Relaxed structures from a DFT study of an O vacancy near the interface of SiO2 on GaN(1-100)

They can include metastable forms and reference structures, such as a clean host or a free molecule. Learned potentials proposed many of the starting structures, and made any amorphous part.

A reaction's end (Ga80H6N80O69Si35, charge +2), relaxed in r2SCAN:
270
Lattice="12.7344 0 0 0 10.3688 0 -0.7418 0.9081 25.2844" pbc="T T T"
N 10.904 4.697 0.422
Ga 10.915 2.726 0.595
N 4.582 4.831 0.639
Ga 10.945 7.931 0.636
Ga 1.402 8.045 0.588
N 10.86 9.886 0.642
N 1.468 10.036 0.601
Ga 1.414 2.796 0.696
N 7.722 4.617 0.718
N 1.407 4.747 0.677
Ga 7.747 8.012 0.695
Ga 4.601 2.876 0.808
Ga 4.555 8.05 0.789
N 4.627 10.006 0.831
Ga 7.74 2.699 0.95
N 7.704 9.976 0.91
Ga 12.527 0.236 1.49
Ga 9.352 5.362 1.549
Ga 12.492 5.425 1.467
N 12.52 2.186 1.584
Ga 2.978 5.48 1.595
N 9.357 7.309 1.627
N 12.56 7.376 1.584
Ga 9.356 0.208 1.717
Ga 2.992 0.277 1.69
N 2.991 2.228 1.698
N 9.415 2.153 1.734
Ga 6.175 5.425 1.659
N 2.925 7.421 1.672
N 6.164 7.366 1.687
Ga 6.154 0.262 1.836
N 6.12 2.201 1.844
Ga 12.523 2.825 3.416
N 2.984 4.811 3.447
N 9.363 4.775 3.432
N 12.52 4.787 3.359
Ga 12.545 8.008 3.415
N 12.54 9.972 3.382
Ga 9.386 2.823 3.522
Ga 2.98 2.855 3.507
N 6.164 4.801 3.509
Ga 2.952 8.025 3.495
Ga 6.169 8 3.517
Ga 9.365 7.971 3.458
N 9.365 9.929 3.529
N 2.977 9.982 3.509
Ga 6.161 2.852 3.611
N 6.16 9.948 3.62
Ga 1.365 5.432 4.339
Ga 10.962 5.422 4.344
Ga 7.786 0.23 4.444
Ga 10.975 0.226 4.373
Ga 1.364 0.252 4.366
N 1.37 2.208 4.397
N 10.976 2.182 4.427
Ga 4.559 5.445 4.402
Ga 7.782 5.424 4.389
N 1.367 7.382 4.422
N 4.55 7.39 4.434
N 7.776 7.368 4.424
N 10.972 7.371 4.395
Ga 4.551 0.249 4.454
N 4.549 2.203 4.477
N 7.788 2.189 4.463
Ga 1.38 2.844 6.221
Ga 10.958 2.838 6.239
N 1.384 4.798 6.212
N 7.777 4.793 6.249
N 10.958 4.793 6.215
Ga 1.384 8.023 6.245
Ga 7.776 8.016 6.248
Ga 10.969 8.015 6.225
N 1.383 9.98 6.229
N 10.964 9.969 6.232
Ga 4.569 2.85 6.278
Ga 7.784 2.841 6.272
N 4.575 4.802 6.259
Ga 4.562 8.023 6.262
N 4.562 9.974 6.289
N 7.78 9.967 6.281
Ga -0.197 5.436 7.148
Ga 2.97 5.441 7.141
Ga 9.376 5.433 7.148
Ga -0.198 10.617 7.143
Ga 6.177 10.618 7.142
N -0.195 2.201 7.181
N 2.968 2.202 7.175
N 6.178 2.206 7.191
N 9.372 2.203 7.203
Ga 6.181 5.436 7.153
N -0.185 7.387 7.215
N 2.967 7.394 7.218
N 6.165 7.385 7.177
N 9.38 7.384 7.167
Ga 2.964 10.618 7.152
Ga 9.379 10.616 7.153
Ga -0.207 2.858 8.988
Ga 2.982 2.853 8.976
Ga 6.194 2.864 9
Ga 9.364 2.855 9.023
N -0.193 4.81 9.018
N 2.982 4.804 9.002
N 6.19 4.812 9.023
N 9.378 4.802 9.009
Ga -0.175 8.021 9.049
Ga 6.171 8.019 8.997
Ga 9.386 8.035 8.982
N -0.203 9.974 8.999
N 2.978 9.984 9.022
N 6.185 9.973 8.983
N 9.369 9.991 9.006
Ga 2.973 8.027 9.054
Ga 4.614 10.615 9.843
N 1.397 2.196 9.904
N 4.59 2.202 9.918
Ga 4.579 5.445 9.895
Ga 7.802 5.435 9.932
Ga 1.398 5.465 9.916
N 7.784 7.386 9.883
Ga 1.363 10.608 9.878
Ga 7.764 10.649 9.879
Ga 10.953 10.634 9.912
N 7.756 2.235 9.987
N 10.955 2.223 9.963
Ga 10.949 5.439 9.953
N 4.571 7.395 9.992
N 10.964 7.391 9.967
N 1.413 7.41 10.091
Ga 1.385 2.907 11.667
Ga 4.6 2.874 11.699
Ga 7.798 8.073 11.657
N 4.63 9.954 11.721
N 7.737 10.026 11.696
N 10.963 9.99 11.744
Ga 7.76 2.881 11.823
Ga 10.955 2.888 11.779
N 1.408 4.848 11.759
N 4.586 4.812 11.753
N 7.829 4.813 11.807
N 10.934 4.83 11.82
Ga 4.61 8.002 11.833
Ga 10.957 8.037 11.777
N 1.364 9.927 11.779
Ga 1.402 7.987 11.998
Ga 3.002 10.608 12.262
N 2.975 2.131 12.56
N -0.132 2.197 12.642
Ga 6.217 5.446 12.642
N 6.269 7.384 12.637
Ga 9.347 10.624 12.61
N 9.361 2.188 12.672
Ga 3 5.434 12.697
N 9.331 7.463 12.68
Ga -0.226 10.6 12.722
Ga 6.202 10.588 12.726
N 6.092 2.201 12.842
Ga -0.206 5.427 12.753
Ga 9.38 5.481 12.845
N -0.24 7.373 12.914
N 3.1 7.423 13.07
H 9.404 2.465 13.656
H 2.91 4.852 14.146
O 6.21 4.553 14.247
O 6.053 9.582 14.232
O 9.126 9.829 14.206
Si 2.932 2.033 14.289
Si 0.03 2.858 14.254
O -0.07 4.443 14.273
Si 6.361 8.008 14.295
Si 9.215 8.232 14.285
O -0.164 9.676 14.29
Si 5.847 3.024 14.38
H 3.702 4.073 14.545
Si 12.166 8.138 14.525
O 9.585 5.099 14.617
H 3.401 0.693 14.698
O 1.507 2.422 14.842
O 4.12 3.124 14.765
Si 3.581 7.508 14.855
O 7.822 7.647 14.915
O 11.624 2.041 15.032
O 5.168 7.137 14.96
O 10.62 7.847 14.96
O 6.224 2.149 15.645
O 3.533 8.964 15.598
O 0.195 7.439 15.745
O 2.808 6.401 15.753
O 8.165 3.642 16.182
Si 9.437 4.638 16.159
Si 11.386 2.319 16.617
O 10.696 3.763 16.693
Si 7.21 2.575 16.883
O 10.55 1.084 17.199
Si 3.762 9.159 17.244
O 7.939 1.203 17.25
O 0.101 2.406 17.3
O 9.245 5.735 17.327
Si 2.704 6.372 17.405
Si -0.013 7.514 17.372
O 2.592 10.222 17.602
O 0.19 9.078 17.742
O 3.577 7.662 17.846
O 1.172 6.532 17.884
O 5.152 9.662 17.917
O 3.315 5.027 18.038
O 11.321 7.066 17.99
Si 9.25 0.997 18.155
O 6.473 3.203 18.159
Si 9.964 6.432 18.61
Si 1.325 9.866 18.572
O 9.165 9.931 18.808
Si 0.436 2.355 18.886
O 1.676 3.303 19.142
O 9.353 2.206 19.234
O 8.86 7.459 19.168
O 0.77 0.825 19.27
Si 3.07 4.04 19.32
O 4.239 2.944 19.394
Si 5.812 2.648 19.541
Si 5.587 9.909 19.502
O 1.879 8.826 19.646
O 6.059 1.071 19.653
O 11.894 2.877 19.702
Si 8.526 8.875 19.841
O 10.387 5.549 19.919
O 6.901 9.039 19.933
Si 10.52 2.355 20.37
O 4.271 9.695 20.444
O 3.008 4.83 20.714
O 10.793 0.876 20.914
O 6.465 3.328 20.852
Si 2.948 8.818 20.851
O 3.504 7.345 21.043
O 8.148 5.332 21.188
O 5.461 5.7 21.205
O 9.358 9.058 21.238
Si 9.742 5.045 21.332
O 10.029 3.45 21.44
Si 3.884 5.89 21.539
Si 6.703 4.742 21.599
O 12.037 9.006 21.752
Si 10.661 9.888 21.784
O 2.036 9.242 22.098
O 10.348 5.718 22.711
Si 0.559 9.332 22.769
O 3.489 5.742 23.114
O 0.291 10.915 23.111
O 6.704 4.671 23.216
O 10.518 10.415 23.299
O 2.628 0.891 23.849
O 8.213 11.042 23.826
O 5.43 11.068 23.892
O 8.281 6.608 23.956
Si 9.888 6.45 24.099
O 5.629 6.819 24.132
O 0.555 8.46 24.127
Si 9.749 1.035 24.28
Si 1.096 1.303 24.26
Si 6.907 5.866 24.274
O 10.101 2.6 24.364
O 0.802 2.868 24.375
Si 4.037 6.603 24.364
O 10.465 7.908 24.36
Si 6.863 1.165 24.549
Si 4.032 1.3 24.503
O 3.46 8.081 24.512
H 7.054 8.72 24.473
O 4.083 2.895 24.55
O 6.959 2.736 24.678
H 0.699 5.984 24.992

A reaction's end (Ga80H6N80O69Si35, charge +2), relaxed in r2SCAN:
270
Lattice="12.7344 0 0 0 10.3688 0 -0.7418 0.9081 25.2844" pbc="T T T"
N 10.897 4.708 0.417
Ga 10.909 2.734 0.593
N 4.575 4.843 0.628
Ga 10.937 7.939 0.646
Ga 1.397 8.042 0.6
N 10.856 9.892 0.642
N 1.467 10.03 0.595
Ga 1.408 2.794 0.68
N 7.716 4.618 0.707
N 1.399 4.747 0.67
Ga 7.742 8.019 0.695
Ga 4.596 2.883 0.799
Ga 4.553 8.065 0.806
N 4.625 10.017 0.831
Ga 7.736 2.703 0.945
N 7.702 9.986 0.907
Ga 12.525 0.238 1.488
Ga 9.343 5.367 1.547
Ga 12.486 5.425 1.467
N 12.516 2.188 1.575
Ga 2.97 5.48 1.594
N 9.348 7.314 1.629
N 12.553 7.377 1.587
Ga 9.352 0.213 1.72
Ga 2.987 0.282 1.689
N 2.985 2.233 1.686
N 9.409 2.158 1.729
Ga 6.171 5.428 1.656
N 2.922 7.421 1.676
N 6.162 7.371 1.69
Ga 6.152 0.269 1.837
N 6.115 2.209 1.836
Ga 12.515 2.824 3.411
N 2.975 4.811 3.441
N 9.352 4.776 3.427
N 12.509 4.786 3.354
Ga 12.536 8.008 3.419
N 12.532 9.972 3.378
Ga 9.376 2.823 3.519
Ga 2.97 2.855 3.5
N 6.155 4.803 3.503
Ga 2.944 8.026 3.499
Ga 6.162 8.001 3.521
Ga 9.356 7.972 3.462
N 9.356 9.93 3.529
N 2.969 9.982 3.505
Ga 6.152 2.854 3.606
N 6.152 9.95 3.617
Ga 1.355 5.43 4.336
Ga 10.951 5.421 4.343
Ga 7.776 0.23 4.448
Ga 10.967 0.225 4.374
Ga 1.355 0.251 4.365
N 1.36 2.206 4.387
N 10.966 2.181 4.418
Ga 4.55 5.445 4.4
Ga 7.772 5.424 4.389
N 1.359 7.381 4.42
N 4.543 7.389 4.433
N 7.768 7.367 4.426
N 10.962 7.37 4.395
Ga 4.543 0.249 4.454
N 4.54 2.203 4.467
N 7.779 2.189 4.456
Ga 1.366 2.839 6.214
Ga 10.944 2.833 6.233
N 1.369 4.794 6.204
N 7.764 4.788 6.245
N 10.943 4.788 6.211
Ga 1.373 8.019 6.245
Ga 10.957 8.01 6.227
N 1.372 9.975 6.224
N 10.953 9.964 6.231
Ga 4.557 2.845 6.272
Ga 7.771 2.835 6.268
N 4.562 4.798 6.253
Ga 4.551 8.02 6.263
Ga 7.764 8.012 6.251
N 4.55 9.97 6.286
N 7.766 9.963 6.283
Ga 2.955 5.436 7.136
Ga 9.361 5.426 7.149
Ga 12.524 5.429 7.144
Ga -0.207 10.61 7.146
Ga 6.161 10.612 7.149
N -0.211 2.195 7.167
N 2.954 2.197 7.162
N 6.166 2.2 7.179
N 9.36 2.196 7.196
Ga 6.167 5.43 7.152
N -0.196 7.381 7.212
N 2.956 7.389 7.215
N 6.153 7.38 7.177
N 9.369 7.377 7.167
Ga 2.951 10.614 7.153
Ga 9.368 10.61 7.154
Ga -0.227 2.847 8.975
Ga 2.963 2.843 8.966
Ga 9.345 2.843 9.02
Ga 6.176 2.852 8.991
N -0.211 4.801 9.011
N 2.959 4.797 8.99
N 6.17 4.802 9.018
N 9.358 4.792 9.009
Ga -0.187 8.016 9.046
Ga 6.158 8.016 8.998
Ga 9.372 8.024 8.983
N -0.209 9.966 9.002
N 2.962 9.978 9.015
N 6.162 9.968 8.991
N 9.357 9.979 9.005
Ga 2.961 8.026 9.051
N 1.369 2.187 9.879
N 4.572 2.195 9.89
Ga 4.555 5.441 9.885
Ga 7.777 5.419 9.934
Ga 10.933 5.424 9.947
Ga 1.381 5.457 9.913
N 7.77 7.371 9.884
Ga 1.362 10.598 9.898
Ga 4.583 10.608 9.865
Ga 7.748 10.637 9.879
Ga 10.944 10.621 9.91
N 7.741 2.222 9.976
N 10.937 2.209 9.954
N 4.557 7.391 9.989
N 10.954 7.377 9.964
N 1.403 7.402 10.088
Ga 1.353 2.901 11.636
Ga 4.578 2.874 11.67
N 4.552 4.817 11.727
Ga 7.788 8.052 11.658
N 4.59 9.944 11.734
N 7.726 10.001 11.695
N 10.954 9.971 11.744
Ga 7.724 2.856 11.822
Ga 10.931 2.865 11.772
N 1.379 4.845 11.754
N 7.797 4.795 11.812
N 10.912 4.809 11.814
Ga 4.611 7.997 11.824
Ga 10.948 8.02 11.772
N 1.365 9.918 11.785
Ga 1.383 7.981 11.983
Ga 2.983 10.598 12.408
N 2.945 2.186 12.479
N -0.157 2.175 12.636
N 6.26 7.358 12.648
Ga 9.332 10.606 12.608
N 9.339 2.168 12.663
Ga -0.228 5.393 12.748
Ga 2.983 5.355 12.729
Ga 6.174 5.407 12.652
N 9.328 7.443 12.679
Ga -0.232 10.572 12.72
Ga 6.179 10.582 12.704
N 6.072 2.18 12.78
Ga 9.353 5.459 12.826
N -0.243 7.342 12.913
N 3.104 7.398 13.11
H 9.379 2.447 13.646
H 2.87 4.7 14.147
Si 2.899 2.033 14.189
O 6.005 4.5 14.222
O 6.049 9.569 14.224
O 9.158 9.805 14.209
Si 0.015 2.815 14.252
O -0.093 4.406 14.28
Si 6.389 8.003 14.286
Si 9.234 8.21 14.283
O -0.153 9.636 14.293
H 3.018 10.837 14.267
Si 5.748 2.937 14.36
Si 12.175 8.099 14.519
O 9.547 5.06 14.594
O 1.492 2.374 14.826
O 4.188 2.666 14.839
Si 3.648 7.564 14.801
O 7.838 7.637 14.921
O 11.627 1.984 15.05
O 5.197 7.155 15.006
O 10.633 7.808 14.966
H 2.694 5.525 15.309
O 6.514 2.16 15.511
O 3.516 8.946 15.631
O 0.212 7.375 15.74
O 2.89 6.362 15.818
Si 9.379 4.717 16.162
O 7.92 4.09 16.398
Si 11.367 2.304 16.619
O 10.431 3.59 16.652
Si 7.263 2.705 16.84
O 8.234 1.466 17.104
O 0.066 2.659 17.263
O 9.538 5.886 17.257
Si 3.844 9.209 17.255
O 10.757 1.032 17.391
Si 0.064 7.584 17.364
Si 2.777 6.394 17.594
O 0.357 9.158 17.569
O 2.727 10.314 17.617
O 1.231 6.574 17.913
O 3.641 7.702 17.851
O 5.239 9.655 17.944
O 6.373 3.032 18.128
Si 9.338 1.07 18.183
O 3.415 5.064 18.178
O 11.462 7.242 18.153
Si 1.392 9.974 18.495
Si 10.087 6.521 18.636
Si 0.419 2.478 18.834
O 9.008 10.015 18.782
O 0.782 0.935 19.122
O 1.655 3.422 19.125
O 8.935 7.512 19.154
O 9.385 2.239 19.303
O 4.18 2.781 19.365
Si 3.112 3.969 19.386
Si 5.773 2.563 19.548
O 1.849 8.937 19.614
Si 5.617 9.847 19.562
O 11.917 2.943 19.728
O 6.069 1.006 19.789
Si 8.536 8.903 19.841
O 10.427 5.584 19.929
O 6.91 8.959 19.992
Si 10.567 2.387 20.414
O 4.287 9.562 20.46
O 6.378 3.389 20.798
O 3.139 4.65 20.829
O 3.323 7.204 20.837
Si 2.91 8.749 20.811
O 10.88 0.899 20.919
O 8.159 5.319 21.154
O 5.481 5.81 21.214
O 9.391 9.115 21.214
Si 9.758 5.071 21.332
O 10.073 3.484 21.48
Si 3.889 5.883 21.53
Si 6.692 4.781 21.567
O 12.045 8.986 21.762
Si 10.699 9.913 21.787
O 2.045 9.127 22.102
O 10.348 5.76 22.705
Si 0.572 9.285 22.78
O 3.473 5.829 23.097
O 0.326 10.875 23.097
O 6.695 4.683 23.184
O 10.535 10.443 23.296
O 2.637 0.88 23.839
O 8.216 11.046 23.824
O 8.274 6.608 23.943
O 5.433 11.075 23.888
Si 9.88 6.469 24.101
O 5.63 6.828 24.128
O 0.554 8.428 24.144
Si 9.748 1.044 24.283
Si 1.103 1.285 24.253
Si 6.901 5.865 24.263
O 10.095 2.609 24.363
O 0.796 2.849 24.363
Si 4.039 6.639 24.37
O 10.445 7.931 24.361
Si 6.865 1.173 24.547
Si 4.035 1.304 24.5
O 4.074 2.9 24.541
O 3.476 8.119 24.518
H 7.052 8.726 24.473
O 6.958 2.747 24.667
H 0.69 5.995 24.988

A reaction's end (Ga80H6N80O69Si35, charge +2), relaxed in r2SCAN:
270
Lattice="12.7344 0 0 0 10.3688 0 -0.7418 0.9081 25.2844" pbc="T T T"
N 10.907 4.684 0.417
Ga 10.92 2.714 0.587
N 4.586 4.819 0.641
Ga 10.951 7.918 0.625
Ga 1.408 8.034 0.577
N 10.867 9.874 0.632
N 1.474 10.025 0.597
Ga 1.421 2.785 0.693
N 7.725 4.609 0.716
N 1.413 4.736 0.675
Ga 7.752 8.001 0.693
Ga 4.606 2.864 0.806
Ga 4.559 8.037 0.783
N 4.631 9.994 0.829
Ga 7.745 2.691 0.946
N 7.709 9.965 0.909
Ga 12.533 0.225 1.485
Ga 9.358 5.353 1.544
Ga 12.497 5.414 1.46
N 12.525 2.176 1.58
Ga 2.983 5.471 1.595
N 9.364 7.3 1.622
N 12.566 7.366 1.579
Ga 9.363 0.197 1.711
Ga 2.997 0.267 1.687
N 9.421 2.143 1.729
N 2.997 2.218 1.698
Ga 6.179 5.415 1.657
N 2.929 7.412 1.67
N 6.167 7.357 1.686
Ga 6.159 0.252 1.833
N 6.126 2.192 1.843
Ga 12.531 2.817 3.412
N 2.993 4.804 3.448
N 9.373 4.768 3.43
N 12.53 4.78 3.356
Ga 12.554 8 3.41
N 12.549 9.965 3.38
Ga 2.988 2.847 3.506
Ga 9.395 2.815 3.517
N 6.172 4.795 3.509
Ga 2.96 8.019 3.493
Ga 6.176 7.993 3.515
Ga 9.375 7.965 3.453
N 9.374 9.922 3.526
N 2.986 9.975 3.509
Ga 6.169 2.845 3.608
N 6.168 9.942 3.62
Ga 1.375 5.426 4.338
Ga 10.973 5.416 4.341
Ga 1.373 0.246 4.365
Ga 7.794 0.225 4.443
Ga 10.985 0.22 4.372
N 1.378 2.202 4.397
N 10.984 2.177 4.424
Ga 4.568 5.44 4.402
Ga 7.792 5.419 4.385
N 1.376 7.377 4.423
N 4.558 7.385 4.435
N 7.785 7.364 4.422
N 10.981 7.366 4.393
Ga 4.56 0.244 4.454
N 4.558 2.198 4.477
N 7.797 2.184 4.46
Ga 1.391 2.839 6.221
Ga 10.968 2.834 6.236
N 1.398 4.794 6.216
N 7.79 4.791 6.246
N 10.974 4.79 6.215
Ga 1.396 8.02 6.245
Ga 7.788 8.015 6.245
Ga 10.981 8.012 6.223
N 1.396 9.976 6.231
N 10.976 9.967 6.234
Ga 4.582 2.846 6.277
Ga 7.796 2.837 6.269
N 4.587 4.799 6.262
Ga 4.574 8.021 6.262
N 4.574 9.971 6.292
N 7.79 9.966 6.283
Ga -0.182 5.433 7.149
Ga 2.983 5.439 7.143
Ga 6.197 5.436 7.148
Ga 9.39 5.433 7.142
Ga -0.185 10.614 7.146
Ga 6.188 10.618 7.148
N -0.186 2.199 7.178
N 2.981 2.201 7.175
N 6.192 2.206 7.19
N 9.383 2.202 7.202
N -0.173 7.384 7.217
N 2.979 7.391 7.224
N 6.178 7.385 7.179
N 9.393 7.385 7.166
Ga 2.977 10.616 7.157
Ga 9.39 10.616 7.155
Ga 3.001 2.848 8.977
Ga -0.198 2.852 8.985
Ga 6.213 2.862 9.001
Ga 9.373 2.856 9.023
N -0.172 4.808 9.03
N 3.002 4.804 9.015
N 6.212 4.813 9.02
N 9.397 4.805 8.998
Ga -0.164 8.022 9.048
Ga 6.192 8.028 8.996
Ga 9.399 8.041 8.98
N -0.184 9.974 9.006
N 2.994 9.984 9.029
N 6.195 9.979 8.993
N 9.38 9.996 9.009
Ga 2.99 8.03 9.057
N 1.407 2.198 9.891
N 4.609 2.208 9.914
Ga 7.828 5.443 9.926
Ga 10.959 5.444 9.949
Ga 1.415 5.461 9.916
Ga 4.614 5.451 9.88
N 7.8 7.396 9.887
Ga 1.383 10.608 9.89
Ga 4.624 10.621 9.863
Ga 10.966 10.637 9.915
Ga 7.776 10.659 9.891
N 7.771 2.243 9.993
N 10.965 2.224 9.958
N 4.589 7.399 9.997
N 10.978 7.396 9.968
N 1.429 7.402 10.099
Ga 1.403 2.879 11.661
Ga 4.619 2.858 11.709
Ga 7.821 8.093 11.662
N 7.745 10.043 11.71
N 10.976 9.995 11.746
Ga 7.757 2.892 11.845
Ga 10.964 2.892 11.774
N 1.447 4.835 11.812
N 4.629 4.814 11.765
N 7.86 4.826 11.783
N 10.951 4.836 11.807
Ga 4.657 8.03 11.83
Ga 10.965 8.044 11.779
N 1.385 9.928 11.796
N 4.636 9.968 11.751
Ga 1.393 8.001 11.994
Ga 3.012 10.624 12.326
N 2.982 2.137 12.518
Ga 3.057 5.505 12.537
N -0.123 2.199 12.622
N 6.295 7.406 12.643
Ga 9.36 10.638 12.618
N 9.375 2.2 12.673
Ga 6.276 5.471 12.652
N 9.348 7.464 12.685
Ga -0.217 10.606 12.731
Ga -0.21 5.436 12.757
Ga 6.216 10.633 12.762
N 6.106 2.244 12.856
Ga 9.394 5.475 12.851
N -0.226 7.375 12.918
N 3.127 7.37 13.073
H 9.418 2.482 13.656
Si 0.046 2.855 14.238
O 6.397 4.601 14.239
O 9.163 9.83 14.21
Si 3.019 2.231 14.266
O -0.124 4.437 14.254
Si 6.39 8.025 14.307
Si 9.24 8.235 14.291
O 6.082 9.597 14.251
O -0.152 9.673 14.292
Si 5.755 3.158 14.385
O 4.106 3.401 14.503
Si 12.183 8.138 14.535
O 9.601 5.058 14.612
H 3.507 0.906 14.732
O 1.538 2.476 14.787
Si 3.614 7.469 14.858
O 7.848 7.655 14.924
O 11.664 1.997 15.004
O 5.204 7.142 14.969
O 10.64 7.832 14.967
O 3.514 8.941 15.557
O 6.091 2.289 15.68
O 2.842 6.313 15.693
O 0.222 7.446 15.753
O 8.188 3.607 16.221
Si 9.464 4.591 16.156
H 0.96 4.669 16.262
Si 11.358 2.234 16.583
O 10.738 3.713 16.664
H 1.234 4.177 16.74
Si 7.138 2.609 16.89
O 10.412 1.037 17.059
Si 3.766 9.139 17.207
O 7.814 1.202 17.257
O 0.037 2.192 17.337
O 9.294 5.703 17.314
Si 2.734 6.33 17.365
Si 0.012 7.524 17.385
O 2.588 10.183 17.584
O 3.63 7.62 17.764
O 0.173 9.091 17.765
O 1.227 6.579 17.884
O 5.147 9.653 17.891
O 11.358 7.038 18.001
Si 9.171 0.989 18.094
O 3.342 5.014 18.052
O 6.453 3.237 18.2
Si 9.985 6.415 18.6
Si 1.344 9.838 18.585
O 9.119 9.937 18.781
Si 0.437 2.286 18.905
O 1.661 3.286 19.052
O 8.876 7.452 19.128
O 9.375 2.2 19.16
Si 3.05 4.019 19.317
O 0.845 0.788 19.351
O 4.217 2.923 19.44
Si 5.581 9.89 19.478
O 6.045 1.053 19.642
Si 5.796 2.632 19.561
O 1.908 8.762 19.619
O 11.914 2.841 19.728
Si 8.516 8.858 19.81
O 10.382 5.538 19.92
O 6.89 9.009 19.908
Si 10.505 2.331 20.335
O 4.272 9.665 20.428
O 2.949 4.812 20.712
Si 2.953 8.787 20.843
O 10.757 0.852 20.886
O 6.461 3.278 20.886
O 3.512 7.32 21.072
O 8.126 5.313 21.175
O 5.427 5.635 21.203
O 9.351 9.032 21.21
Si 9.721 5.021 21.319
O 9.995 3.422 21.404
Si 3.855 5.848 21.543
Si 6.69 4.707 21.603
O 12.031 9 21.739
Si 10.646 9.87 21.763
O 2.026 9.237 22.071
O 10.327 5.684 22.706
Si 0.554 9.327 22.753
O 3.475 5.708 23.124
O 0.289 10.909 23.105
O 6.71 4.66 23.221
O 10.51 10.4 23.279
O 2.631 0.874 23.846
O 8.214 11.03 23.824
O 5.433 11.055 23.89
O 8.28 6.607 23.958
Si 9.886 6.433 24.09
O 5.623 6.805 24.124
O 0.558 8.457 24.114
Si 9.752 1.022 24.268
Si 1.099 1.291 24.254
Si 6.907 5.86 24.272
O 10.107 2.586 24.356
O 0.81 2.857 24.373
Si 4.033 6.584 24.36
O 10.473 7.888 24.351
Si 6.865 1.153 24.547
Si 4.035 1.287 24.499
O 4.084 2.882 24.549
O 3.455 8.062 24.51
H 7.048 8.708 24.471
O 6.96 2.724 24.677
H 0.707 5.972 24.989
